First-principles data

Within HSE06-D3(BJ)//r2SCAN+rVV10, the reaction Hf* + 2 Al(C2H5)3(g) → [2 Al in Hf's place, with 2 C2H5 adsorbed]* + Hf(C2H5)4(g) at a top Hf atom (originally bonded to 6 O) on HfO2(-111) (monoclinic phase, bare surface) (A = 1.31 nm² per surface cell) (remark: not checked against measurements; a state may be metastable) is found to have a reaction energy of the conversion of -0.93 eV. The reaction Al* + MoF6(g) → [1 Mo in Al's place, with 3 F adsorbed]* + AlF3(g) at a top Al atom (originally bonded to 3 O) on bare amorphous Al2O3 (1.11 nm² cell) was studied in RPBE//r2SCAN+rVV10 (remark: not checked against measurements; one patch of a glass that a learned potential made), where its reaction energy of the conversion equals -3.34 eV. The reaction Zn* + AlCl3(g) → [1 Al in Zn's place, with 1 Cl adsorbed]* + ZnCl2(g) at a top Zn atom (originally bonded to 3 O) on bare wurtzite ZnO(10-10) (1.34 nm² cell) was studied in RPBE//r2SCAN+rVV10 (remark: not checked against measurements), where its reaction energy of the conversion equals -2.25 eV.